DFT results

crystal; symmetry; functional; remark; result
MgPdTe; Pnma; r2SCAN; -; "R(450 nm) 38 %; R(550 nm) 36 %; R(633 nm) 37 %; R(650 nm) 38 %"
Rh4SnAs3; Imm2, #44; r2SCAN; -; "rhodium 4d density of states at the Fermi energy per eV per rhodium atom 0.43; tin 5s density of states at the Fermi energy per eV per tin atom 0.036; tin 5p density of states at the Fermi energy per eV per tin atom 0.27; arsenic 4s density of states at the Fermi energy per eV per arsenic atom 0.039; arsenic 4p density of states at the Fermi energy per eV per arsenic atom 0.20"
YSc2RhPd2Sn3; Amm2; r2SCAN; -; calculated energy band gap 0.00 eV
Sc5Sb; Cmmm, #65; r2SCAN; -; "ρλ figure of merit along the worst transport axis 23.5 ×10⁻¹⁶ Ω m²; spin polarisation of the current -3 %"
BaPuTi2O6; P4/mmm, #123; r2SCAN+U; -; "main component V_zz of the EFG tensor at Ba 3.00 ×10²¹ V/m²; EFG asymmetry (Ba) 0.63; Ba quadrupolar coupling magnitude 17.1 MHz; highest zero-field quadrupole resonance frequency of the Ba nuclei 9.12 MHz; main component V_zz of the EFG tensor at Ti 1.07 ×10²¹ V/m²; EFG asymmetry (Ti) 0.25"
Hf7SiO16; P-1, #2; r2SCAN; -; "electron DOS effective mass 5.2 m_e; conduction band effective density of states N_c at room temperature 3e+20 cm⁻³; ΔE to next CB 0.03 eV; hole effective mass m_p* 4.5 m_e; valence band DOS mass 7.4 m_e; hole effective density of states (Nv) at room temperature 5e+20 cm⁻³"
Mg5Pd3Zn; P63/mcm, #193; r2SCAN; -; "colour parameter L* 89; CIELAB red-green coordinate a* 1; yellowness (b*) 6; chroma (C*_ab) 6"
TaRh2Cu; Fm-3m, #225; r2SCAN; metallic, and in good metals electrons carry most of the heat; "ratio of bulk modulus to shear modulus 4.09; longitudinal sound velocity v_L 5.00 km/s; transverse wave speed c_T 2.15 km/s; average elastic wave velocity v_m 2.43 km/s; Debye temperature 299 K; minimum lattice contribution to the thermal conductivity 0.88 W m⁻¹ K⁻¹"
GdCo2B2C; I4/mmm; r2SCAN; -; total magnetic moment per atom 0.00 μB per atom
Ba2EuNbO6; C2/c, #15; r2SCAN; -; "main component V_zz of the EFG tensor at Ba -3.89 ×10²¹ V/m²; EFG asymmetry (Ba) 0.68; Ba quadrupolar coupling magnitude 22.2 MHz; highest zero-field quadrupole resonance frequency of the Ba nuclei 11.9 MHz; main component V_zz of the EFG tensor at Nb 0.37 ×10²¹ V/m²; EFG asymmetry (Nb) 0.79"
Sc3Ni4Al2; C2/m, #12; r2SCAN; -; heat of formation -0.55 eV/atom
BaLa3In2; Pm, #6; r2SCAN; -; total magnetic moment per atom 0.16 μB per atom